Calculated properties

When the band of the Si-O stretch of OH bonded to Si (mixed with the motion of the slab's own bonds; 2 modes per cell) at the reacting site before the step O-HfCl3* + NH3 → O-HfCl2(NH2)* + HCl (earlier: HfCl4 binds at O-H and loses Cl as HCl) on hydroxylated α-cristobalite SiO2(101) (single silanols, 4.9 OH/nm²) (1.6 nm² surface cell) is calculated with rev-vdW-DF2, the mean internuclear distance r of the bonds taking part in the stretch is 1.629 Å.